DFT results

## a free-standing (100) film of 6 cation layers cut from polar orthorhombic (Pca21) HfO2, polar axis c, with 4 H2O taken up on each face per 25 Å² cell
r2SCAN+rVV10 results
remark: this method missed its lab check; the bare film is only metastable
mean H2O uptake energy per molecule, relative to the adsorbate-free film (negative if downhill): -1.219 eV

## a free-standing (001) film of 6 cation layers cut from tetragonal (P42/nmc) Hf0.5Zr0.5O2, indexed on a 3.6 × 3.6 × 5.2 Å cell, Hf and Zr in alternate planes, with 1 × (O replaced by 2 F) on each face per 26 Å² cell
one-shot HSE06 on r2SCAN+rVV10 orbitals and geometries results
remark: not checked against measurements; the film left that phase as it relaxed, and what it became depends on the search; the bare film is only metastable
reaction energy ΔEr of the pristine film with HF, releasing H2O, per O replaced by 2 F (negative if favourable): -2.786 eV

## free-standing ZrO2 slab (parent phase: polar orthorhombic Pca21, orientation: (101), cation layers: 4), polar axis along c, 1×2 supercell, 1 O²⁻ transferred from the negative to the positive surface per 74 Å²
HSE06 on r2SCAN+rVV10 geometries results
remark: not checked against measurements; the bare film is only metastable; it may have no barrier to the lower form; only metastable
reaction energy per pair of charges placed on the surfaces, relative to the clean slab (negative if favourable): -0.314 eV
ionisation energy change ΔIE from the bare film (bulk band-edge reference, two-face average): 0.54 eV